First-principles data

With hybrid DFT (HSE06), we obtain for Zr3SnO8 in #121 a calculated least direct gap of 5.59 eV. Calculations on Tl4BaTe3 in #140 with hybrid DFT (HSE06) yield a calculated least direct gap of 0.97 eV and a calculated band gap with spin-orbit coupling of 0.47 eV. Calculations on Na5VS4 in Pbca with hybrid DFT (HSE06) yield a calculated least direct gap of 2.82 eV, a density of 1.99 g/cm³ and an energy above competing phases of 31 meV/atom. With hybrid DFT (HSE06), we obtain for YSbCl6 in #148 a calculated least direct gap of 3.91 eV and a calculated band gap with spin-orbit coupling of 3.69 eV. Calculations on V2SiO4 in Pnma with r²SCAN+U yield a calculated least direct gap of 2.28 eV. Calculations on TlBiO2 in #160 with hybrid DFT (HSE06) yield a calculated least direct gap of 0.48 eV. With hybrid DFT (HSE06), we obtain for NaMgBr3 in #148 a calculated least direct gap of 5.46 eV. With hybrid DFT (HSE06), we obtain for Ag3PSe4 in #121 a calculated least direct gap of 1.44 eV, a density of 5.46 g/cm³ and an energy above competing phases of 14 meV/atom. With hybrid DFT (HSE06), we obtain for Cu2BeSiSe4 in #7 a calculated least direct gap of 2.45 eV. Calculations on LiSbO3 in #52 with hybrid DFT (HSE06) yield a calculated least direct gap of 4.28 eV and a calculated band gap with spin-orbit coupling of 4.29 eV. With hybrid DFT (HSE06), we obtain for CaVO2 in #166 a calculated least direct gap of 3.33 eV. With hybrid DFT (HSE06), we obtain for As2TeS2 in P21 a calculated least direct gap of 2.11 eV and a calculated band gap with spin-orbit coupling of 1.98 eV. With hybrid DFT (HSE06), we obtain for Cs2SnP2 in Ibam a calculated least direct gap of 2.42 eV and a calculated band gap with spin-orbit coupling of 2.09 eV. Calculations on GaTeBr in #31 with HSE06+D3 yield a calculated least direct gap of 3.10 eV, a density of 4.99 g/cm³ and an energy above competing phases of 10 meV/atom. In the lab, GaTeBr (phase not stated) shows a density of 4.83 g/cm³. Calculations on CuAgP4 in P21/c with hybrid DFT (HSE06) yield a calculated least direct gap of 1.49 eV. Calculations on CaB4 in Pnma with r²SCANh yield a calculated least direct gap of 1.03 eV, a density of 2.82 g/cm³ and an energy above competing phases of 76 meV/atom.